Computed values

formula & space group & case & theory & e²qQ/h of ²⁷Al [MHz] & N↑ − N↓ in the atom's Voronoi cell [electrons] \\
\hline
theta-Al2O3 & C2/m & vacancy of Al next to a vacancy of O, charge -2, spin 1/2, on the Al site with 4 O at a mean 1.77 Å and the O site with 3 Al at a mean 1.83 Å, about Cs symmetry, nucleus: Al with 6 O at 1.81 to 2.08 Å, part of the defect, 7.56 Å from the atom with the most spin & PBEsol on HSE06 geometries & -11.6 & 0.000 \\